[one-shot HSE06 on r2SCAN+rVV10 orbitals and geometries] free-standing HfO₂ slab (parent phase: monoclinic P21/c, orientation: (100), cation layers: 4), bare (remark: this method missed its lab check; the k-mesh can miss a band edge): ionisation energy from the bulk band edge (mean of both faces) = 8.68 eV
[r2SCAN+rVV10] free-standing Hf₀.₅Zr₀.₅O₂ slab (parent phase: monoclinic P21/c, orientation: (-111), cation layers: 5), Hf and Zr in alternate planes, with 4 × (O added as a peroxide) on each face per 44 Å² cell (remark: not checked against measurements; the k-mesh can miss a band edge): higher of the two faces' vacuum levels minus the valence band edge energy = 7.47 eV, ionisation potential referenced to the lower of the two faces' vacuum levels = 7.43 eV, E_vac − E_CBM at the surface with the higher vacuum level = 4.62 eV, χ (surface with lower E_vac) = 4.57 eV, calculated energy band gap (counting any surface states) = 2.9 eV
[HSE06 on r2SCAN+rVV10 geometries] free-standing ZrO₂ slab (parent phase: monoclinic P21/c, orientation: (011), cation layers: 3), bare (remark: not checked against measurements; the k-mesh can miss a band edge): higher of the two faces' vacuum levels minus the valence band edge energy = 7.85 eV, ionisation potential referenced to the lower of the two faces' vacuum levels = 7.16 eV, E_vac − E_CBM at the surface with the higher vacuum level = 2.98 eV, χ (surface with lower E_vac) = 2.28 eV, calculated energy band gap (counting any surface states) = 4.9 eV